Computed values

We ran SevenNet-0 (machine-learned potential) on a Pb_{Ga} center (3-fold site) in Ba5Ga5Sn (P-6m2) (1/20 substitution) and found that its substitution energy E_sub is -0.05 eV.
When a Zn_{In} center (11-fold site) in Cu2In3 (P-3m1) (1/18 substitution) is calculated with DFT-r2SCAN, the DOS within ~0.4 eV of E_F is 0.327 states/eV per atom.
We ran DFT-r2SCAN on a neutral V_{Ni} center (site 1 of 3) in La2Ni4GeSi3 (P-4m2) (periodic cell with 30 atoms) and found that its DOS within ~0.4 eV of E_F is 0.567 states/eV per atom.
We ran DFT-r2SCAN on the (010) surface of Y2IrNi (Amm2) (5.8 Å film) and found that its specific surface energy is 1.60 J/m^2.
We ran MACE-MPA-0 (machine-learned potential) on a neutral Sn_{S} center (next to 1 Cd and 5 Pb) in Pb6CdSnS8 (P2/m) (32-atom host supercell, chemical potentials taken from the elemental phases) and found that its energy of formation is 2.25 eV.
When an I_{Cl} center in SrHOCl (P63mc) (1/8 substitution) is calculated with TPSS, the calculated largest spacing between adjacent energy levels near the Fermi level is 4.925 eV and the calculated electronic gap between occupied and empty levels is 4.925 eV.
When Sc4Cu4Al4InSn3 (Immm) is calculated with DFT-r2SCAN, the average bond length from In to its 12 closest atoms is 2.919 angstrom.
We ran DFT-PBEsol on a neutral Ag_{Cu} center in Ag8CuIn3 (P3m1) (48-atom host supercell, chemical potentials taken from the elemental phases) (remark: doubtful) and found that its energy of formation is -0.31 eV.
When Ca4Pt4SiGe3 (R3) is calculated with DFT-r2SCAN, the mass per unit volume is 7.420 g cm⁻³, the mean NN distance is 2.603 angstrom, the a is 9.086 angstrom, the lattice constant c is 11.14 angstrom, the average bond length from Si to its 3 closest atoms is 2.286 angstrom and the average bond length from Ge to its 3 closest atoms is 2.386 angstrom.
We ran DFT-HSE06 on the (001) surface of NbNi2 (I4/mmm) (15.6 Å film) and found that its calculated band gap E_g is 0.00 eV.
When Pd2Au6Al (C2/m) is calculated with DFT-r2SCAN, the a is 14.32 angstrom, the b is 2.935 angstrom, the lattice constant c is 7.184 angstrom, the mass per unit volume is 15.87 g cm⁻³, the mean NN distance is 2.694 angstrom and the β (conventional cell) is 99.82 °.
We ran DFT-r2SCAN on Rb2Na3Br5(010) surface (C2/m) (6.7-Å-thick slab) and found that its specific surface energy is 0.27 J/m^2.